Q: What does HSE give for Mg2ScPd2 in No. 12 (uniaxially strained by -0.8% along [001])?
A: The calculated band gap is 0.00 eV.

Task: estimate the vdW-DF3-opt2 result for CdSn2Te2Se in C2.
Answer: calculated band gap 0.00 eV

Task: estimate the HSE result for Mg2Cd2Hg2Te3S3 in No. 5.
Answer: calculated band gap 1.61 eV

Q: What does r2SCAN+D3(BJ)-ATM give for Li2Al2Se3Te in No. 5?
A: The calculated band gap is 3.14 eV.

Q: What does M06-HF give for AgAlSiS4 in No. 82 (biaxial ε_∥ = +1%, (001) plane)?
A: The calculated band gap is 9.03 eV.

Task: estimate the HISS result for Ga2PN in No. 123.
Answer: calculated band gap 0.00 eV

Q: What does HSE give for In4Al2AsBi5 in No. 156?
A: The calculated band gap is 0.00 eV.

Task: estimate the HSE result for Ag4Pt2GaSi in No. 187.
Answer: calculated band gap 0.00 eV

Q: What does LDA give for Ag5Au in No. 47?
A: The calculated band gap is 0.00 eV.

Task: estimate the PBE0 result for In3SbAs2 in No. 119.
Answer: calculated band gap 0.74 eV

Task: estimate the rVV10 result for Bi2As2STe5 in No. 160.
Answer: calculated band gap 0.18 eV

Q: What does HSE give for SrLaAuIn in No. 216?
A: The calculated band gap is 0.00 eV.

Q: What does HSE12 give for Sr2CaSnTe2Se2 in P2/m?
A: The calculated band gap is 2.49 eV.

Q: What does RS-DDH give for AuGaSnS4 in I-4 (on the lattice of AgGaSnS4)?
A: The calculated band gap is 1.79 eV.

Q: What does HSE give for AuInTe2 in No. 1 (biaxial ε_∥ = +0.8%, (001) plane)?
A: The calculated band gap is 1.58 eV.

Task: estimate the GGA-PBEsol result for wolframite InNbO4.
Answer: calculated band gap 3.22 eV

Task: estimate the HSE result for In2Al3P4Sb in R3m (+2% biaxial strain in the (11-20) plane).
Answer: calculated band gap 0.92 eV

Q: What does HISS give for MgHfAs2 in No. 12?
A: The calculated band gap is 0.00 eV.

Task: estimate the r²SCAN result for CaPb3Ga4O10 in No. 1.
Answer: calculated band gap 2.02 eV

Task: estimate the HSE result for ScSb3Se3Te3 in No. 6.
Answer: calculated band gap 0.79 eV

Task: estimate the HSE result for Ca2Au3Ga in No. 8.
Answer: calculated band gap 0.00 eV

Task: estimate the LDA result for Ti2TaW5 in No. 12 (+4.5% biaxial strain in (001), no Poisson relaxation).
Answer: calculated band gap 0.00 eV

Q: What does GGA-PBEsol give for Al2BP3 in No. 156 (uniaxially strained by +1% along [0001])?
A: The calculated band gap is 0.77 eV.

Q: What does HSE give for Si5C in No. 156?
A: The calculated band gap is 0.00 eV.